| Formula | Symmetry | System | Method | Remark | Result |
|---|---|---|---|---|---|
| polar orthorhombic (Pca21) ZrO2 with uncompensated vacancies on 3.12% of the O sites | - | (001) film at -2% biaxial strain, Zr32O62 cell, single domain, axis 1 the long one and 3 along the polarization as counted from fluorite | LDA | not checked against measurements | piezoelectric stress constant e33 -1.64 C/m2; piezoelectric stress constant e31 -0.66 C/m2; piezoelectric stress constant e32 -1.80 C/m2; piezoelectric stress constant e15 -0.03 C/m2; piezoelectric stress constant e24 0.91 C/m2 |
| corundum (Al₂O₃) | - | Se-on-O substitution (SeO), net spin 1 μB at charge +3 and 0 μB at charge +2, in a metastable form at charge +3 and +2 | HSE06 + one-dimensional multiphonon theory | one charge is never the lowest (negative U); one vibration describes it poorly; the repulsion is overstated; depends on where the coupling is taken; such values missed their lab check badly, and real capture can be far faster | direct nonradiative multiphonon hole capture cross section at T = 300 K, initial charge state +2 1.9e-20 cm²; direct nonradiative multiphonon hole capture cross section at T = 150 K, initial charge state +2 4.5e-22 cm²; direct nonradiative multiphonon hole capture cross section at T = 450 K, initial charge state +2 1.2e-19 cm²; nonradiative hole capture coefficient at 300 K, direct multiphonon emission, for a centre initially in charge state +2 1.5e-13 cm³/s; Ea of the hole-capture cross-section σp(T) around 300 K (initial charge state q = +2) 0.12 eV |
| gaseous HfF2(OH)2⁻ | - | doublet, anion of: difluorodihydroxohafnium | ωB97X-D3(BJ) | the ion is at best metastable | Hirshfeld charge q(Hf) 0.38 e; min. signed Hirshfeld charge on one F atom -0.38 e; highest q_Hirshfeld among the F atoms -0.36 e; q_Hirshfeld per OH ligand -0.32 e; Hirshfeld spin population ρ_spin(Hf) 0.92; Hirshfeld spin density on each fluorine atom 0.02 |
| 3C-SiC | - | Rh-on-Si substitution (RhSi), in the q = +1 charge state | PBEsol | from a small supercell, whose images affect the defect strongly | rhodium–carbon distance for the 4 closest carbon neighbors 1.97 Å; spring constant along the Rh–C axis for each of the 4 nearest C atoms 10.0 eV/Å² |
| C | #227 | Sc solute atom at an C lattice site, coherent TB on (111),, in the q = -1 charge state | HSE06 on r2SCAN geometries | not checked against measurements | segregation energy at the site closest to the fault plane (negative = bound) -0.183 eV; minimum segregation energy among sites near the fault, negative if attractive -0.784 eV |
| gas-phase reaction SeH(CF3) → Se + CHF3 | - | - | CCSD(T)//PBE0-D3(BJ) | not checked against measurements | ΔH_rxn at 298 K 131.8 kJ mol⁻¹ |
| bare Ru(0001) | - | tetraisopropoxohafnium adsorbed on a full inhibitor layer of (dimethylamino)trimethylsilane (bound by SiMe3(NMe2) → SiC5H14N* + ½ H2; 1.9 per nm²), less one molecule per cell,, 1.57 nm² cell | r2SCAN+rVV10 | - | nearest-neighbour distance from the molecule's O to surface Ru 2.12 Å; nearest-neighbour distance from the molecule's Hf to surface Ru 2.81 Å; z(Hf, precursor) − z(top heavy atom, undisturbed layer) -2.0 Å; Bader charge of the adsorbate -0.23 e |
| Rh(111) with one atom added on the surface | - | reaction Rh* + 3 HCOOH(g) → Rh(HCOO)3(g) + 1.5 H2(g) at the added Rh atom (originally bonded to 3 Rh), in-plane supercell area: 1.55 nm2 | RPBE//r2SCAN+rVV10 | not checked against measurements; its electronic state is in doubt; r2SCAN+rVV10's magnetism here may be an artefact | overall reaction energy per atom removed 1.07 eV |
| amorphous Si₃N₄ with 4.3 NH₂ and 4.3 NH per 100 Å² of surface | - | inhibitor layer of pinacolborane (bound by HBpin + H* → BC6H12O2* + H2), 0.9 molecules per nm² in a 1.16 nm² surface cell | r2SCAN+rVV10 | one patch of a glass that a learned potential made; the slab has a lower form | θ_vdW 0.33; diameter of the largest pinhole in the layer 8.0 Å; mean z_top of the molecules above the surface 5.3 Å |
| SiH₂F₂* → SiHF₂* + H* on Mo(110) | - | - | rev-vdW-DF2 | it probably has a faster way to split | breaking Si-H bond distance at the TS 1.92 Å; absolute value of the transition-state imaginary frequency, frozen slab 346 1/cm; net charge on the adsorbate at the saddle point (Bader partitioning) -0.80 e; zero-point vibrational energy correction to the forward reaction barrier -0.04 eV |
| scandium-doped wurtzite AlN (37.5% of cation sites) | - | cell and ions relaxed to zero stress, single Al₃₀Sc₁₈N₄₈ SQS cell | HSE06 | the same calculation in r2SCAN+rVV10 missed its lab check | square of the thickness-mode electromechanical coupling factor kt 23.4 % |
| beta-Mo₈O₂₃ | - | - | r2SCAN+rVV10//rev-vdW-DF2 | not checked against measurements; its phonons are doubtful | harmonic-phonon reaction enthalpy for formation from solid Mo and O₂ gas (298 K, 1 bar) -2.096 eV/atom |
| ferroelectric Pca2_1 Hf₀.₅Zr₀.₅O₂(001) film sandwiched between Mo(110) electrodes under short-circuit conditions | - | 8 cation planes thick, ordered alloy, bcc Mo strained to fit the film, abrupt single-domain model, polarization counted from cubic fluorite, with 1 O added for each outermost cation at its top interface, at the bottom electrode | r2SCAN+rVV10 | this method missed its lab check; includes any change in the interface's bonding | electron barrier change ΔΦn upon polarization switching (away from the electrode minus toward it) 0.18 eV; thick-film-scaled ΔΦB for electrons (P away from electrode − P toward electrode) 0.19 eV; λ_eff of the electrode/film interface 0.015 Å |
| a 6-atom Cu cluster on bare Si0.5Ge0.5(100), with buckled dimers (p(2×2)) | - | unreacted with the surface | r2SCAN+rVV10 | this method missed its lab check; an atom lies within the surface | energy of the heaped or upright form less the flat-lying form 0.25 eV |
| bixbyite Y₂O₃ | - | O vacancy (VO), overall spin moment 0 μB when the defect charge is +2, 1 μB when it is +1 | r2SCAN | such values missed their lab check | emission bandwidth at 0 K for electron capture by a center of charge +2 0.48 eV |
| Hf₀.₅Zr₀.₅O₂ with the monoclinic P21/c structure and 6.25% cationic substitution by Ti | - | in-plane cell vectors of the polar phase's (111) plane scaled by -1% biaxial strain, own orientation of lowest energy, one special quasi-random Hf₁₅Zr₁₅Ti₂O₆₄ cell | HSE06 on r2SCAN+rVV10 geometries | not checked against measurements; the monoclinic phase is strongly distorted | calculated energy gap (counting any defect levels) 5.02 eV |
| hydroxylated α-cristobalite SiO₂(101) (single silanols, 4.9 OH/nm²) | - | Si atom (in SiH3; bonded to 3 H, and to O of the surface) of the adsorbed product of the step O-H* + Si2H6 → O-SiH3* + SiH4, adsorbate coverage of 0.61 per nm² | r2SCAN+rVV10 | the product may have lower forms | bonded Si–H distance 1.48 Å; Si(adsorbate)-O(surface) bond distance 1.63 Å; z coordinate relative to the highest non-hydrogen atom of the slab without adsorbate 1.4 Å |
| Ge(100)-(2×1):Cl with one Cl on each dimer atom | - | etch step (*Ge)2(*GeCl)GeCl + HCl(g) → (*Ge)2GeCl2 + *GeHCl (HCl breaking the Ge-Ge dimer bond), in-plane supercell area: 1.28 nm2 | RPBE//r2SCAN+rVV10 | r2SCAN+rVV10 missed its lab check on barriers | ΔE‡ relative to the adsorbed state 1.98 eV; transition-state energy relative to the separated reactants 2.03 eV; reverse activation energy 1.01 eV; overall energy barrier (largest energy rise from any state to any later state) 2.03 eV |
| Al(N(CH₃)₂)2* + Ta(CH₃)₃Cl₂* → Al(N(CH₃)₂)2Cl* + Ta(CH₃)₃Cl* on the Al-terminated Al₃Ta(110) surface | - | - | RPBE//rev-vdW-DF2 | this method puts whole depositions too far uphill; an adsorbed state has a lower form, perhaps behind a barrier | reaction energy for separately adsorbed reactants and products -1.47 eV |
| gas-phase dissociative electron attachment e⁻ + n-C4F9 → 1-C4F8⁻ + F | - | parent molecule: nonafluorobutyl radical | r2SCAN-D4//ωB97X-D3(BJ) | not checked against measurements | 0 K thermochemical limit for the reaction 2.10 eV |
| W_Ti substitutional defect at the (131) twin boundary in C54-type TiSi₂ | - | Γ = 1/0.73 atoms/nm², orthorhombic axes labelled so that a < b < c | PBEsol | not checked against measurements | Rice-Wang change in work of separation per solute atom, solute left in its as-cleaved position (negative if embrittling) 0.64 eV |
| extra sodium atom in a borosilicate glass with four B to 15 Si atoms | - | charge state +1, averaged over cells | PBEsol on r2SCAN geometries | not checked against measurements; the glass is a bond-switching model | barrier to diffuse 10 Å from its lowest-energy site 0.47 eV |
| reaction cyclo[CH2CHCHCHCHCH]* → C6H6* + H* on Si-terminated Mo3Si(110) | - | - | rev-vdW-DF2 | - | breaking C-H bond distance at the TS 1.54 Å; absolute value of the transition-state imaginary frequency, frozen slab 809 1/cm; net charge on the adsorbate at the saddle point (Bader partitioning) -0.22 e; zero-point vibrational energy correction to the forward reaction barrier -0.14 eV |
| aqueous cleavage of the Ti-N bond of Ti(OOH)(OH)2-NHTi(OH)3 (a cluster model of titanium nitride in peroxide) by water | - | model with 3 extra explicit waters, bond hydrolysis in pure water | r2SCAN-D4/SMD//B3LYP-D4 | this method missed its lab check; the change with temperature is unreliable; the metal has fewer neighbors than in many solids, so may react far more easily than its film; the metal may hold too few waters; ωB97M-V's barriers on metals are below measured ones; forms with a further bridge, which can be much lower, were left out | log10 k (Eyring, per bond, k in s⁻¹, 80 °C, pure water) 10.0; log10 k (Eyring, per bond, k in s⁻¹, 160 °C, pure water) 9.6 |
| O-vacancy defect in a-In-Ga-Zn-O of metal composition In:Ga:Zn = 2:1:2 (atomic) | - | 161-atom supercell, sample 5 | r2SCAN + transition-state theory | a learned potential made the glass; not checked against measurements; corrected for the glass's own relaxation | trap-limited defect diffusivity at 100 °C as log10(D in cm²/s), EF at the CBM, trapping in charge state 0 -23.2; trap-limited defect diffusivity at 200 °C as log10(D in cm²/s), EF at the CBM, trapping in charge state 0 -18.9; trap-limited defect diffusivity at 300 °C as log10(D in cm²/s), EF at the CBM, trapping in charge state 0 -16.2; trap-limited defect diffusivity at 400 °C as log10(D in cm²/s), EF at the CBM, trapping in charge state 0 -14.2 |
| CaCu₂Si₂ | #139 | DFT-r2SCAN optimised crystal structure | PBEsol + Boltzmann transport with a constant mean free path | the same calculation in r2SCAN missed its lab check | ordinary low-field Hall coefficient RH for B ∥ a at 295 K (negative for electrons) 1.11 ×10⁻¹⁰ m³/C; initial slope dρ_H/dB of the ordinary Hall resistivity at 295 K for B ∥ c (negative if electron-like) 0.010 ×10⁻¹⁰ m³/C; ordinary RH at 295 K (low-field limit, directional average, negative if electron-like) 0.743 ×10⁻¹⁰ m³/C |
| perovskite CaTiO3 | - | (001) film clamped to the lattice of SrMoO3, space group Pmn21, pseudocubic axes a ≤ b, single domain at 0 K and fixed strain | PBEsol | the same calculation in r2SCAN+rVV10 missed its lab check; the cell is polar, so this may be a frozen ferroelectric's response; r2SCAN+rVV10 overestimates undoped CaTiO3's permittivity | smallest principal value of the zero-frequency dielectric tensor 31.1; principal static dielectric constant ε2 (ε1 ≤ ε2 ≤ ε3) 38.6; largest principal component of the total (electronic + ionic) static dielectric tensor 47.2 |
| SiH₃N(CH₃)₂* → SiH₂N(CH₃)₂* + H* on Si-terminated CoSi₂(111) with 16.1 Si/nm² preadsorbed | - | periodic surface cell of 1.12 square nanometres | harmonic transition-state theory on r2SCAN+rVV10//rev-vdW-DF2 | the same calculation in rev-vdW-DF2 missed its lab check on clean surfaces' barriers; may be too fast, as any rise to the separated fragments isn't counted | lg(k_fwd/s⁻¹) at 200 °C 8.8; lg(k_fwd/s⁻¹) at 300 °C 9.4; lg(k_fwd/s⁻¹) at 400 °C 9.8; log10 of the reaction probability per gas-surface collision at 300 °C -1.0 |
| O-vacancy defect in a-In-Ga-Zn-O of metal composition In:Ga:Zn = 4:2:3 (atomic) | - | sample #1 (168 atoms), Fermi level at the CBM, relative to ½O₂ | DD-PBE0 | a learned potential made the glass; not checked against measurements | E_f + Em (lowest formation energy, long-range migration barrier), q = +2 4.33 eV |
| amorphous In-Ga oxide (In:Ga = 1:5) | - | O atom (neighbours Ga at 1.84 Å (which has 4 O), Ga at 1.88 Å (5 O), Ga at 2.07 Å (5 O)), defect-free, quenched sample 1 | r2SCAN ΔSCF | not checked against measurements; a learned potential made the glass | oxygen 1s core-level binding energy minus its mean value in the film without defects -0.58 eV |
| fluorine-terminated bixbyite-type In₂O₃(111) with a F surface density of 3.4 nm⁻² | - | reaction In(CH3)3* → In vacancy + In(CH3)3(g) at a top In atom (originally bonded to 3 O and 3 F), in-plane supercell area: 1.78 nm2 | r2SCAN+rVV10 | not checked against measurements; a state may be metastable | E_des of the etch product 1.52 eV |
| gaseous Ru(acac)3⁺ | - | triplet, cation of: tris(acetylacetonato)ruthenium | ωB97M-V//ωB97X-D3(BJ) | the singlet is spin-contaminated, so the true gap is probably about twice this | triplet-to-singlet electronic energy change 0.28 eV |